Computed values

* InGeSe (space group R-3m, No. 166), missing Ge atom (VGe): r2SCAN+rVV10 with HSE06 band edges photoluminescence linewidth at room temperature for recombination of a valence-band hole with the defect in charge state -2 0.24 eV
* Sr3GeO5 (space group P4/ncc, No. 130), Al atom occupying a Ge lattice site (AlGe): r2SCAN with HSE06 band edges (remark: further charges may be stable) no-phonon line energy for electron trapping by the defect in charge state 0 3.55 eV, structural relaxation energy after a defect of charge 0 captures an electron 1.02 eV, average phonon energy for electron capture in charge state 0 38 meV, lower limit on the Huang–Rhys factor for electron capture by a center of charge 0 27.3, classical energy barrier to non-radiative electron capture by the defect in charge state 0 1.56 eV, photoluminescence peak energy for radiative recombination of a conduction-band electron with the defect in charge state 0 2.53 eV
* NiBiSe (space group P213, No. 198), (201) facet, outermost layer Ni, subsurface BiSe2: r²SCAN work function 4.50 eV
* CuAlCl4 (space group P-42c), Si on Al's site, in the growth that favours it most: r2SCAN with HSE06 band edges defect formation energy at mid-gap 2.07 eV
* Ni0.875Cr0.125O (space group Fm-3m), random alloy: r2SCAN+U mean abs. μ_spin in Cr spheres 3.03 μ_B, mean abs. μ_spin in Ni spheres 1.64 μ_B
* Sc2Te3 (space group C2/m, No. 12), (10-1) facet, outermost layer Sc2Te3, subsurface Sc2Te3, from the bulk band edges: HSE valence band maximum below the vacuum level 5.00 eV
* Ruddlesden-Popper TiSr2O4 (space group I4/mmm, No. 139): r2SCAN with HSE06 band edges p-type Fermi-level pinning energy relative to the valence band maximum 0.89 eV, n-type Fermi-level limit below the conduction band edge -1.47 eV
* Sn5Ir6B2 (space group P-62m, No. 189), (10-10) facet, outermost layer Sn, subsurface Sn and 2 Ir: r²SCAN specific surface energy 1.26 J/m²